First-principles data

GGA-PBEsol gives Rb2K3Cl5 (space group C2/m) a V/N of 27.3 Å3/atom.